- PtNi2, (010)-oriented slab, thickness ~11 Å, Pd replacing the outermost Ni atoms: r2SCAN work function φ 5.28 eV
- Hf2CSb (11-20) (R-3m), slab thickness = 5.1 Å: rev-vdW-DF2 work function φ 4.42 eV
- USiSe (100) (I4/mmm), slab thickness = 7.7 Å: PBEsol work function φ 4.03 eV
- Ti3Au5 (110) (P4/mmm), slab thickness = 4.8 Å: r2SCAN work function φ 4.48 eV
- LaYInGa (P4mm), (110) surface, 5.2 Å film: optPBE-vdW work function φ 3.26 eV
- Co3PtNi2, (001)-oriented slab, thickness ~10 Å, Fe replacing the outermost Co atoms: HISS (remark: doubtful: the run may have ended in a false, metastable or unconverged electronic or spin state) work function φ 4.20 eV
- Mg3WN3 (Cmcm), (001) surface, 11.1 Å film: BLYP work function φ 3.04 eV
- TaNbWMo (110) (F-43m), slab thickness = 4.5 Å: rMS-RPBEl work function φ 4.40 eV
- Co2AuCuSn4 (10-10) (P-3m1), slab thickness = 3.5 Å: HSE06 work function φ 4.57 eV
- ScHfNi (Pnma), (001) surface, 15.3 Å film: r2SCAN+rVV10 work function φ 3.12 eV
- TiV2NiSi2 (11-20) (R-3m), slab thickness = 5.5 Å: PBEsol work function φ 4.21 eV
- WRh3Al2, (101)-oriented slab, thickness ≈ 11 Å, indexed as {301} in the underlying tetragonal cell, Co substituted for the outermost Al: r2SCAN work function φ 4.19 eV
- Zr2Ag3 (110) (I4/mmm), slab thickness = 4.7 Å: LDA work function φ 4.31 eV
- MgPtPd4 (010) (Cmmm), slab thickness = 11.6 Å: r2SCAN+SOC work function φ 4.91 eV
- michenerite (PdBiTe), (001) slab, slab thickness = 13.3 Å: optB88-vdW work function φ 4.60 eV
- Zr3Au3Cu2 (10-10) (P-62m), slab thickness = 11.9 Å: HSE06 work function φ 4.31 eV
- Sr2Ni3 (100) (Immm), slab thickness = 6.3 Å: HISS work function φ 2.61 eV
- Sr2CuFeO3S (100) (P4/nmm), slab thickness = 7.7 Å: PBEsol work function φ 3.57 eV
- Sr2Ca2In2N (110) (I4_1/amd), slab thickness = 9.1 Å: r2SCAN work function φ 2.53 eV
- Mo4Rh5Zn (110) (P4/mmm), slab thickness = 3.9 Å: r2SCAN work function φ 4.56 eV
- LaBi2Sb2 (Cmcm), (110) surface, 8.8 Å film: r2SCAN work function φ 3.66 eV
- MgRuCoSi (110) (F-43m), slab thickness = 6.2 Å: HSE06 work function φ 4.13 eV
- Hf4SnGe (101) (P4/mcc), slab thickness = 4.2 Å: LDA work function φ 3.86 eV
- Hf3RhCo2Al3, (10-10) film, about 12 Å thick (on the ordered crystal's own axes), with Ti for the outermost Hf: r2SCAN work function φ 4.01 eV
- HfPd4Zn5 (101) (P4/mmm), slab thickness = 12.1 Å: HSE06 work function φ 4.19 eV
- YFe2Ge2 (100) (I4/mmm), slab thickness = 5.9 Å: PBEsol work function φ 4.08 eV
- LaRu2GeSi (100) (I4mm), slab thickness = 6.3 Å: HSE06 work function φ 4.11 eV
- Pd3Au4 (010) (Immm), slab thickness = 7.9 Å: HSE06 work function φ 5.13 eV
- Tb2Pd2In (P4/mbm), (100) surface, 3.8 Å film: r2SCAN (remark: doubtful: the cell isn't fully relaxed) work function φ 3.00 eV
- Mg4In3Ga2, (110)-oriented slab, ~8 Å thick, indexed on the ordered crystal's axes, outermost In replaced by Al: HSE06 (remark: doubtful: this k-mesh is coarse for a metal) work function φ 3.69 eV
- RuPt2Ni2Al5 (110) (P4mm), slab thickness = 6.4 Å: PBEsol work function φ 4.83 eV
- VNiGe (010) (P2_1/m), slab thickness = 6.1 Å: r2SCAN+rVV10 work function φ 4.75 eV